DFT results

Crystal, Space group, Functional, ΔE_f [eV per atom], experiment
Ni3Ge2, P-6m2, DFT (PBEsol), -0.32, -
SrCaNi2H6, P4/mmm, r2SCAN meta-GGA, -0.48, -
ZnSi2PN5, Cmc21, HSEsol, -0.86, -
NdTeF, P4/nmm, HSE06 hybrid DFT, -2.82, -
Cs4Cu6O5, P31m, r2SCAN+U, -1.03, -
Pb2Se11, P21, r2SCAN+rVV10, -0.18, -
Ca3AgHgN3, I4mm, r2SCAN+rVV10, -0.57, -
V5NiSi2, P-4m2, DFT (PBEsol), -0.49, -
Ti4Fe5Sb4, P-43m, r2SCAN meta-GGA, -0.28, -
Mg2SnN, P6_3/mmc, r2SCAN meta-GGA, -0.57, -
Fe9Te8, Fm-3m, r2SCAN meta-GGA, -0.02, -
YScO2(O2), Cm, r2SCAN+rVV10, -3.22, -
YPaO4, P4/mmm, HSE06 hybrid DFT, -3.89, -
AlSiCN, P3m1, r2SCAN meta-GGA, -0.93, -
KBaBiUO7, Imma, HSE06 hybrid DFT, -2.33, -
Ca2Ge3F15, P1, r2SCAN+rVV10, -3.16, -
antiperovskite Sc3AlC, Pm-3m, r2SCAN meta-GGA, -0.69, -
Li4NiH4, P4_2/n, r2SCAN meta-GGA, -0.32, -
Y4Cr2NbSbO14, C2/m, r2SCAN+U, -3.15, -
AgAu3O6, P1, r2SCAN meta-GGA, -0.13, -
Ni2SbAs, Pmmn, r2SCAN meta-GGA, -0.26, -
(OF2)(SF6), Cc, r2SCAN+rVV10, -1.37, -
MnV2O6, P42/mnm, r2SCANh, -2.45, "MnV2O6 (C2/m): formation enthalpy = -477.9 kcal/mol (powder, 298.15 K, from the elements, solution calorimetry)"
BaSrBiZnO6, F-43m, r2SCAN meta-GGA, -1.87, -
Ru2ZnB2, Cmmm, r2SCAN meta-GGA, -0.22, -
Li2BC, R3m, DFT (PBEsol), -0.29, -
ThIrSb, Pnma, r2SCAN meta-GGA, -0.99, -
Be3WN4, Pmn21, HSE06 hybrid DFT, -0.85, -
InSI, Pbca, HSE06 hybrid DFT, -0.66, -
RbCrTiV2O8, Cm, r2SCAN+U, -2.63, -
CsAgIn2Te4, C2/c, r2SCAN+rVV10, -0.62, -
Y2Au2Sn, P4_2/mnm, r2SCAN meta-GGA, -0.92, -